Computed values

| Formula | Space group | Case | Method | Remark | Result |
|---|---|---|---|---|---|
| CrVTiN3 | P3m1 | - | WC | not the ground state | density of states within about 0.2 eV of the Fermi energy 0.496 states/eV per atom; spin polarisation near the Fermi level -3.77 %; largest local spin magnetic moment μ_spin 1.988 μ_B |
| intermetallic RuNiAg5Al | Pmm2 | - | DFT (r2SCAN) | - | density of states within about 0.2 eV of the Fermi energy 0.476 states/eV per atom; spin polarisation near the Fermi level -28.75 %; largest local spin magnetic moment μ_spin 1.112 μ_B |
| AgIn5 | Cmmm | +1.6% biaxial strain in the (100) plane | vdW-DF-cx | - | density of states within about 0.2 eV of the Fermi energy 0.440 states/eV per atom |
| intermetallic ZnAu2Ga | P63/mmc | at p = 7.5 GPa | DFT (PBEsol) | - | density of states within about 0.2 eV of the Fermi energy 0.187 states/eV per atom |